Simulation summary

We ran r²SCAN+rVV10//rev-vdW-DF2 on the surface reaction HCHO_ads → CH2_ads + O_ads on single-crystal Ru(10-15) (remark: not checked against measurements) and found that its energy change of the surface reaction, each species adsorbed on its own is -1.07 eV.
When the surface reaction CH2CH_ads → C2H2_ads + H_ads on single-crystal Mo(321) is calculated with rev-vdW-DF2 (remark: not checked against measurements), the energy change of the surface reaction, each species adsorbed on its own is -0.92 eV.